SrAl₂PtO₆ (No. 148) by MACE-MPA-0 (machine-learned potential) (remark: without LO-TO splitting) -> maximum zone-center phonon frequency (no LO-TO splitting) 603 1/cm
Cd₂Zn₅Se₇ (No. 160) by MACE-MPA-0 (machine-learned potential) (remark: without LO-TO splitting) -> maximum zone-center phonon frequency (no LO-TO splitting) 223 1/cm
ordered Al₂BiSe₀.₅S₀.₅ (No. 119) by SevenNet-0 (machine-learned potential) (remark: without LO-TO splitting) -> maximum zone-center phonon frequency (no LO-TO splitting) 261 1/cm
V₆C₃O (No. 146) by GFN1-xTB (tight binding) (remark: without LO-TO splitting) -> maximum zone-center phonon frequency (no LO-TO splitting) 523 1/cm
TaPt₂Ni (No. 59) by EAM (force field) (remark: without LO-TO splitting) -> maximum zone-center phonon frequency (no LO-TO splitting) 221 1/cm
CsRhSe₂ (No. 166) by LDA (remark: without LO-TO splitting) -> maximum zone-center phonon frequency (no LO-TO splitting) 238 1/cm
TiIr2 (Cmmm) by PET-MAD-S 1.6 (machine-learned potential) (remark: without LO-TO splitting) -> maximum zone-center phonon frequency (no LO-TO splitting) 335 1/cm
CClAs (No. 107) by rVV10 (remark: without LO-TO splitting) -> maximum zone-center phonon frequency (no LO-TO splitting) 1274 1/cm